| formula | method | Sn–I internuclear separation for the new bond in the first-listed product [Å] | first-product Mayer bond order for the newly created Sn–I bond | Hirshfeld charge of Sn in the first product [e] | Si–Cl internuclear separation for the new bond in the second-listed product [Å] | Mayer bond index for the Si-Cl bond formed in the second product | q(Si) (Hirshfeld, second product) [e] |
|---|---|---|---|---|---|---|---|
| gas-phase ligand-exchange reaction SnCl₂ + SiH₂I₂ → SnClI + SiH₂ClI | ωB97X-D3(BJ) | 2.67 | 1.12 | 0.42 | 2.04 | 1.18 | 0.30 |